Within LAK on r²SCAN geometries, an O atom (bonded to 2 In and 2 Zn; 2.93 Å from the defect) at two interstitial H from a split H2 (charge 0; as one H on metal and a hydroxyl; the metals nearest to either H are Zn at 1.7 Å, Zn at 1.8 Å, Zn at 2.2 Å, In at 2.6 Å and In at 2.8 Å) in amorphous mixed oxide of indium, gallium and zinc in the atomic proportions 2:1:3 (remark: such values missed their lab check; a learned potential made the glass) is found to have a nuclear quadrupole coupling constant C_Q of ¹⁷O of 1.17 MHz. An O atom (bonded to 4 Ga; to 3 Ga without the defect; 2.81 Å from the defect) at an O vacancy holding one H (charge +1; as H on metal; the missing O was bonded to 1 In and 2 Ga; nearest metals Ga at 1.7 Å, Ga at 1.8 Å, In at 2.6 Å, Ga at 3.3 Å and In at 3.7 Å) in indium gallium oxide (amorphous, 1 In per 5 Ga) was studied in HSE06 on r²SCAN geometries (remark: such values missed their lab check; a learned potential made the glass), where its nuclear quadrupole coupling constant C_Q of ¹⁷O equals -2.02 MHz. An O atom (bonded to 2 Ga and 1 Zn; 1.75 Å from the defect) at interstitial H (charge -1; as a hydroxyl; nearest metals Ga at 2.3 Å, Ga at 2.6 Å, Ga at 2.7 Å, Zn at 3.0 Å and Ga at 3.2 Å) in amorphous Ga-Zn oxide (Ga:Zn = 5:1) was studied in HSE06 on r²SCAN geometries (remark: such values missed their lab check; a learned potential made the glass; metals trap two of the electrons; includes a lasting rearrangement of the glass), where its nuclear quadrupole coupling constant C_Q of ¹⁷O equals -4.53 MHz. Within HSE06 on r²SCAN geometries, an O atom (bonded to 2 Ga and 2 Zn; 2.92 Å from the defect) at an O vacancy (charge +2; the missing O was bonded to 2 Ga and 1 Zn; nearest metals Zn at 2.2 Å, Ga at 2.9 Å, Ga at 3.4 Å, Ga at 3.4 Å and Zn at 3.4 Å) in gallium zinc oxide (amorphous, 2 Ga per 1 Zn) (remark: such values missed their lab check; a learned potential made the glass; includes a lasting rearrangement of the glass) is found to have a nuclear quadrupole coupling constant C_Q of ¹⁷O of 3.00 MHz. Within HSE06 on r²SCAN geometries, an O atom (neighbours Ga at 1.91 Å (which has 3 O), In at 2.20 Å (6 O), In at 2.25 Å (6 O), In at 2.27 Å (6 O); 2.53 Å from the defect) at an O vacancy with one H 2.0 Å away (charge -1; as H on metal; the missing O was bonded to 3 In and 1 Ga; the metals nearest to the vacant site are Ga at 1.8 Å, In at 1.8 Å, In at 2.2 Å, In at 2.4 Å and Ga at 3.8 Å) in amorphous mixed oxide of indium, gallium and zinc in the atomic proportions 3:2:1 (remark: such values missed their lab check; a learned potential made the glass; it may ionize in a larger cell; metals trap two of the electrons, and in HSE06 such forms are almost never as stable as charge +1; the sign means little, as η is near 1) is found to have a nuclear quadrupole coupling constant C_Q of ¹⁷O of 1.77 MHz and an electric field gradient asymmetry parameter of 0.77. An O atom (bonded to 4 In at 2.12 to 2.38 Å) in indium gallium oxide (amorphous, 2 In per 1 Ga) (non-defective cell, melt-quench realization 3) was studied in HSE06 on r²SCAN geometries (remark: such values missed their lab check; a learned potential made the glass), where its nuclear quadrupole coupling constant C_Q of ¹⁷O equals 2.09 MHz. An O atom (bonded to 1 Ga and 2 Zn; 3.16 Å from the defect) at interstitial H (charge -1; as H on metal; nearest metals Zn at 1.6 Å, Zn at 1.8 Å, Ga at 2.9 Å, Zn at 3.2 Å and Zn at 3.3 Å) in amorphous Ga-Zn oxide (Ga:Zn = 1:1) was studied in HSE06 on r²SCAN geometries (remark: such values missed their lab check; a learned potential made the glass; usually not the lowest form at this charge), where its nuclear quadrupole coupling constant C_Q of ¹⁷O equals 4.94 MHz.